Relaxed structures from a DFT study of a Si vacancy near the interface of Si3N4 on Si(001)

They can include metastable forms and reference structures, such as a clean host or a free molecule. Learned potentials proposed many of the starting structures, and made any amorphous part.

A periodic cell (H36N144Si325, charge +1, net moment 1 μB), relaxed in HSE06:
505
Lattice="11.5491 11.5491 0 -11.5491 11.5491 0 0.5542 0.4135 28.1478" pbc="T T T"
Si -4.989 8.94 0.034
Si 6.558 8.938 0.034
N -4.68 15.075 0.033
N 6.872 15.076 0.038
N -0.132 5.006 0.105
N -5.004 10.628 0.115
N 6.547 10.626 0.119
N -0.137 16.553 0.113
H 0.097 5.979 0.26
H 0.093 17.526 0.266
N -7.5 15.492 0.458
N 4.049 15.491 0.47
N -7.392 11.771 0.569
N 4.156 11.762 0.573
Si -1.838 11.994 0.807
Si 9.707 11.997 0.809
Si -1.617 4.542 0.982
Si -1.827 8.465 0.964
Si -1.624 16.092 0.984
Si -1.831 20.017 0.964
Si 2.495 3.463 1.143
Si 2.494 15.009 1.149
Si -8.999 11.519 1.236
Si 2.549 11.514 1.239
Si -5.901 15.347 1.215
Si 5.649 15.346 1.219
Si 2.826 7.717 1.358
Si -5.905 11.406 1.41
Si 5.643 11.404 1.413
Si 2.828 19.266 1.355
Si -6.326 7.825 1.563
Si 5.221 7.825 1.563
Si -1.58 2.358 2.227
Si -1.582 13.905 2.224
Si 2.136 5.651 2.355
Si -1.767 6.378 2.376
Si 2.134 17.201 2.355
Si -1.774 17.93 2.376
Si -5.651 5.799 2.521
Si -1.908 10.192 2.492
Si 9.635 10.195 2.491
Si -5.654 17.348 2.52
Si -9.377 9.637 2.586
Si 2.172 9.633 2.591
Si -5.556 13.458 2.577
Si 5.997 13.457 2.581
Si 2.276 13.349 2.708
Si -9.274 13.352 2.705
Si -5.82 9.672 2.938
Si 5.724 9.673 2.94
Si 0.194 6.039 3.708
Si -3.513 13.696 3.732
Si 8.04 13.697 3.737
Si 0.188 17.593 3.705
Si 0.209 2.139 3.795
Si -3.659 6.036 3.783
Si 0.107 9.868 3.781
Si 0.207 13.686 3.792
Si -3.665 17.591 3.783
Si 0.106 21.424 3.775
Si 3.975 5.758 3.897
Si 3.976 17.309 3.893
Si -3.71 9.83 3.969
Si 7.831 9.838 3.969
Si -7.398 13.468 4.062
Si 4.152 13.466 4.063
Si -7.698 9.728 4.228
Si 3.848 9.722 4.234
Si -3.606 4.065 5.133
Si 0.191 4.096 5.124
Si -3.619 15.614 5.125
Si 0.186 15.647 5.114
Si 0.171 19.463 5.146
Si 0.172 0.215 5.205
Si 0.183 7.905 5.153
Si -3.648 11.804 5.237
Si 0.172 11.762 5.202
Si 7.905 11.809 5.245
Si 3.957 7.684 5.331
Si -3.674 7.863 5.262
Si 7.857 7.874 5.26
Si -7.497 15.463 5.312
Si 4.055 15.464 5.307
Si 3.959 19.237 5.32
Si -7.537 11.662 5.504
Si 4.014 11.659 5.505
Si -1.706 4.041 6.539
Si -1.719 15.593 6.519
Si 2.071 4.017 6.579
Si -5.609 7.82 6.603
Si -1.709 7.818 6.579
Si 2.031 7.825 6.633
Si 5.932 7.816 6.62
Si -1.732 11.71 6.611
Si 9.822 11.72 6.623
Si -5.527 15.565 6.573
Si 2.069 15.567 6.565
Si 6.028 15.565 6.567
Si -1.731 19.4 6.567
Si 2.028 19.382 6.612
Si -9.529 11.743 6.7
Si -5.53 11.722 6.695
Si 2.02 11.736 6.698
Si 6.02 11.719 6.699
Si -1.715 2.141 7.947
Si -1.736 13.687 7.922
Si -1.739 17.482 7.941
Si 2.049 2.142 8.007
Si -5.568 5.914 7.965
Si -1.694 5.908 7.99
Si 2.066 5.91 7.987
Si -5.57 9.737 7.977
Si -1.719 9.739 7.955
Si 5.976 9.738 7.99
Si -9.478 9.752 7.976
Si 2.077 9.75 7.988
Si -5.571 13.682 7.993
Si 2.045 13.691 7.99
Si 5.986 13.682 7.99
Si -5.588 17.455 7.986
Si 2.06 17.468 7.96
Si -1.732 21.308 7.976
Si -3.648 5.93 9.324
Si 4.005 5.923 9.328
Si -3.645 9.708 9.325
Si -7.529 9.751 9.301
Si 4.025 9.752 9.324
Si -7.534 13.686 9.318
Si -3.638 13.695 9.325
Si 0.14 13.682 9.348
Si 4.014 13.688 9.3
Si 7.919 13.689 9.326
Si -3.663 17.481 9.325
Si 0.163 17.464 9.332
Si 4.017 17.486 9.283
Si 0.163 2.14 9.393
Si 0.216 5.864 9.419
Si 0.182 9.714 9.371
Si 7.887 9.722 9.357
Si 0.185 21.288 9.374
Si -7.531 11.704 10.593
Si -3.626 11.705 10.568
Si 0.175 11.708 10.627
Si 4.023 11.719 10.602
Si 7.9 11.723 10.608
Si 4.002 4.034 10.739
Si -3.646 4.052 10.727
Si -3.672 7.805 10.746
Si 4.013 7.823 10.725
Si 11.742 11.72 10.665
Si -3.669 15.605 10.739
Si 0.168 15.593 10.736
Si 4.009 15.604 10.683
Si 0.169 19.345 10.743
Si 4.013 19.373 10.694
Si 0.197 7.783 10.779
Si -3.689 19.347 10.759
Si 0.265 3.986 10.878
Si -5.571 11.727 11.864
Si 5.958 11.765 11.924
Si -9.41 11.72 12.007
Si -1.746 11.665 11.961
Si 2.107 11.731 11.959
Si 9.806 11.663 11.974
Si 5.929 15.625 12.044
Si -1.729 4.059 12.116
Si -5.636 7.818 12.096
Si -1.749 7.77 12.117
Si 5.905 7.805 12.133
Si -5.638 15.624 12.085
Si -1.746 15.616 12.094
Si 2.11 15.599 12.087
Si -1.759 19.322 12.11
Si 2.109 19.33 12.105
Si 2.133 7.783 12.167
Si 2.245 3.918 12.324
Si -5.634 13.604 13.232
Si -1.758 9.755 13.345
Si 2.066 9.835 13.338
Si -5.594 9.867 13.259
Si 5.977 9.864 13.279
Si -1.733 13.605 13.259
Si 9.841 13.595 13.275
Si 5.9 13.67 13.314
Si 2.053 21.344 13.305
Si 9.786 9.749 13.354
Si 2.153 13.632 13.352
Si -1.755 5.914 13.613
Si 5.858 5.896 13.631
Si 2.119 17.447 13.585
Si -1.751 17.462 13.597
Si 5.881 17.458 13.553
Si 2.168 5.885 13.695
Si -9.176 13.405 13.662
Si -7.542 10.112 14.528
Si -3.708 13.573 14.5
Si 7.876 13.577 14.531
Si 0.221 1.972 14.608
Si -3.702 9.745 14.65
Si 4.042 10.062 14.556
Si 0.181 13.566 14.592
Si 7.858 9.744 14.682
Si 0.143 9.781 14.714
Si 0.144 21.315 14.707
Si 4.034 13.76 14.787
Si -3.754 5.867 14.936
Si -3.736 17.404 14.935
Si 0.2 5.914 15.011
Si 0.203 17.468 14.987
Si 4.004 17.489 15.07
Si 4.022 5.998 15.263
Si -7.775 12.189 15.75
Si -7.49 8.255 15.899
Si -3.706 11.732 15.88
Si 7.818 11.731 15.921
Si 4.108 8.296 15.987
Si 0.067 11.728 16.023
Si 11.556 11.702 16.033
Si 0.169 3.763 16.084
Si -3.81 7.91 16.149
Si 3.996 11.851 16.125
Si -3.72 15.29 16.059
Si 0.15 15.335 16.093
Si 7.861 15.301 16.076
Si 7.769 7.88 16.156
Si 0.253 7.985 16.248
Si 0.274 19.528 16.243
Si 3.988 15.385 16.558
H -1.948 9.833 17.126
H 9.61 9.817 17.127
Si -5.617 11.861 17.207
Si -1.764 3.144 17.283
Si -1.84 8.343 17.313
Si -9.618 11.827 17.334
Si -1.899 12.229 17.285
Si 9.632 12.232 17.299
Si -1.778 14.697 17.279
Si -1.811 19.877 17.311
Si 3.959 4.307 17.422
Si -5.735 8.609 17.375
Si 2.317 8.712 17.377
Si 6.007 11.726 17.387
Si 1.973 11.804 17.388
Si 2.342 20.259 17.365
Si 5.905 8.573 17.455
Si 6.16 14.784 17.641
Si -5.387 14.799 17.665
Si 1.805 14.872 17.724
Si 1.748 3.307 17.765
N -5.759 10.283 17.949
N 6.094 10.161 18.181
N -9.421 10.296 18.206
N 2.099 10.264 18.25
N -5.309 13.131 18.413
N 6.264 13.123 18.45
N 1.587 1.65 18.469
N 2.74 7.432 18.511
N 1.628 13.205 18.468
N 2.766 19.007 18.512
N 5.62 7.401 18.714
N -5.951 7.561 18.747
N -1.768 3.997 18.868
N 1.264 4.552 18.932
H 6.401 6.788 18.917
H 0.005 7.201 18.861
H 6.856 10.135 18.866
H -5.584 10.297 18.95
N -1.731 15.549 18.865
N -4.859 15.91 18.946
N 6.641 15.894 18.939
N 1.344 16.087 18.935
H 0.034 18.773 18.883
H -5.102 7.106 19.059
N 3.996 5.056 19.23
Si 4.146 6.875 19.363
N -0.42 9.893 19.421
Si -1.623 11.161 19.399
Si 9.937 11.16 19.399
N 4.026 16.692 19.419
Si 4.17 18.431 19.395
N -0.398 21.453 19.415
Si 1.322 7.348 19.506
Si 1.363 18.915 19.513
Si -1.738 8.731 19.624
Si -1.703 20.27 19.618
Si -3.343 4.075 19.669
Si -3.291 15.625 19.673
Si -0.271 4.252 19.765
Si 1.237 10.166 19.778
Si -0.203 15.801 19.753
Si 1.268 21.729 19.75
Si 0.774 1.375 20.045
Si 0.795 12.926 20.034
N 8.778 10.075 20.129
Si 2.387 4.895 20.245
N -2.778 10.094 20.153
N -0.863 12.429 20.195
N 10.672 12.425 20.227
Si -5.127 13.238 20.186
Si 6.405 13.263 20.209
Si -6.144 15.834 20.155
Si 5.366 15.877 20.18
Si 2.479 16.478 20.247
H -1.478 13.206 20.402
H 10.047 13.193 20.441
N 1.626 8.735 20.517
N 1.665 20.316 20.514
N -3.722 14.175 20.594
N 7.819 14.181 20.612
N 0.515 14.479 20.649
N 0.509 2.943 20.651
N -6.439 14.256 20.673
N 5.1 14.28 20.7
N 1.709 6.341 20.788
N 1.6 11.543 20.795
N -9.942 11.554 20.786
N 1.745 17.915 20.795
H -7.559 10.228 20.89
H 4.019 10.3 20.859
N -2.263 7.766 20.987
H 6.172 8.758 20.96
N -2.239 19.313 20.985
N -3.163 5.055 21.085
N 4.108 7.122 21.12
H -5.447 8.62 21.122
N -3.145 16.598 21.093
N 4.159 18.743 21.176
N -0.615 5.068 21.274
N -0.59 16.614 21.263
Si 2.548 7.726 21.505
N -5.555 12.116 21.474
N 5.989 12.135 21.496
H -5.028 17.349 21.534
Si 2.58 19.298 21.514
H -5.015 5.788 21.617
Si -3.194 9.227 21.606
Si 8.371 9.224 21.603
N -5.794 16.69 21.583
N 3.108 4.381 21.738
Si -1.967 6.158 21.689
N -4.923 9.239 21.735
N 6.64 9.248 21.718
N 5.776 16.671 21.658
Si -1.936 17.704 21.689
N 3.09 15.949 21.796
N -7.553 10.413 21.891
N 4 10.413 21.873
Si -0.303 3.491 22.044
Si -0.291 15.034 22.036
Si -3.226 15.129 21.986
Si 8.306 15.14 21.989
Si -6.652 13.341 22.14
Si 4.272 5.703 22.185
Si -8.895 11.485 22.218
Si 2.662 11.489 22.22
Si 4.889 13.361 22.154
Si 4.281 17.27 22.205
Si -5.842 10.584 22.294
Si 5.713 10.596 22.285
N -8.366 13.137 22.332
N 3.174 13.14 22.35
N -1.762 2.766 22.366
N -1.753 14.308 22.364
H 0.044 8.763 22.498
H 0.048 20.31 22.493
Si 2.514 3.112 22.799
H -0.524 11.576 22.808
H 11.02 11.574 22.807
Si 2.51 14.675 22.82
N -0.238 7.957 23.041
N -0.238 19.509 23.042
N 2.42 8.08 23.093
N 2.408 19.645 23.101
N 0.837 3.059 23.201
N -2.573 9.541 23.234
N 8.976 9.54 23.232
N 0.83 14.605 23.21
N -2.266 6.423 23.42
N -2.254 17.968 23.418
N -3.538 15.353 23.691
N 8.011 15.358 23.699
Si -1.727 8.085 23.829
N 2.099 10.847 23.788
N -9.455 10.858 23.79
N -0.653 11.529 23.816
N 10.891 11.533 23.815
N -6.097 13.576 23.796
N 5.444 13.581 23.815
Si -1.724 19.634 23.829
N 4.233 5.94 23.883
Si 1.115 7.43 23.925
N -3.315 12.492 23.86
N 8.23 12.496 23.867
Si -2.425 13.957 23.895
Si 9.117 13.962 23.897
N 4.221 17.504 23.913
Si 1.113 18.985 23.931
N -5.487 10.829 23.999
N 6.065 10.824 23.995
N 1.382 5.789 24.078
N 1.371 17.346 24.104
H 4.438 7.934 24.228
Si -2.312 11.078 24.185
Si 9.231 11.081 24.186
H 4.423 19.478 24.25
N 3.104 3.531 24.329
Si 2.672 9.26 24.296
Si 2.667 20.816 24.302
Si -4.948 12.43 24.445
Si 6.593 12.432 24.447
N 3.088 15.08 24.363
Si -3.154 5.323 24.482
H 0.626 5.275 24.521
H 0.613 16.835 24.546
Si -3.146 16.869 24.474
Si 2.844 5.196 24.735
N -7.25 8.841 24.68
N 4.304 8.835 24.672
Si 0.455 2.757 24.83
Si 0.807 11.548 24.77
Si 0.456 14.303 24.835
Si 2.837 16.752 24.75
Si 0.801 23.101 24.771
N -4.505 6.288 24.891
N -4.499 17.837 24.878
Si 5.5 5.637 25.005
Si -7.076 14.334 25.05
Si 5.492 17.189 25.019
N -1.25 2.531 25.052
N -1.252 14.075 25.057
Si 4.466 14.34 25.067
N 1.41 8.445 25.304
Si -5.985 9.772 25.284
Si 5.566 9.772 25.28
N 1.406 20.006 25.31
N 1.307 1.496 25.523
N -1.444 8.404 25.548
N 1.305 13.039 25.529
N -1.446 19.954 25.549
N -6.315 15.685 25.768
N 5.231 15.688 25.786
N 0.413 4.095 25.892
N -2.741 10.833 25.856
N 8.806 10.832 25.857
N 0.409 15.636 25.906
N -2.427 4.885 26.011
N -2.428 16.431 26.007
N 0.354 10.719 26.142
N 0.345 22.278 26.145
Si -1.228 3.729 26.245
N 6.579 12.55 26.189
N -4.966 12.558 26.185
Si -1.232 15.273 26.248
N -4.562 8.833 26.28
N 6.985 8.832 26.276
Si 0.119 9.045 26.25
N -7.616 13.276 26.299
N 3.931 13.273 26.312
Si 0.115 20.602 26.252
Si -4.776 7.067 26.445
Si 6.774 7.067 26.434
Si -2.725 9.222 26.355
Si 8.822 9.222 26.354
N 2.825 5.326 26.472
N 5.195 6.511 26.545
N -6.791 10.578 26.518
N 4.755 10.572 26.516
N 2.82 16.881 26.491
N 5.195 18.064 26.565
Si -9.231 13.264 26.937
Si 2.316 13.262 26.943
H -7.504 10.038 26.985
H 4.042 10.029 26.982
Si -3.546 11.93 27.036
Si 8 11.929 27.038
Si -6.504 12.18 26.998
Si 5.042 12.173 27.001
Si 4.451 5.053 27.059
Si 4.446 16.607 27.073
Si 1.43 4.568 27.158
Si 1.428 16.115 27.168
H -1.277 3.237 27.623
H -1.297 14.785 27.626
Si -2.959 5.079 27.682
N -3.754 6.578 27.691
Si -2.962 16.627 27.677
N -3.76 18.125 27.683
Si 0.45 11.074 27.823
Si 0.448 22.63 27.826
N 2.078 3.18 27.933
N -2.515 12.861 27.912
N 9.033 12.863 27.909
N 2.076 14.725 27.942
N 0.053 9.251 28.015
N -9.512 11.887 27.994
N 2.037 11.882 27.999
N 0.049 20.808 28.017
H -3.162 7.31 28.071
H 3.002 8.312 28.075
N -2.705 8.994 28.061
N 8.841 8.99 28.06
H -3.785 14.523 28.132
H 7.766 14.524 28.133
H -3.17 18.857 28.065
H 3.004 19.862 28.072
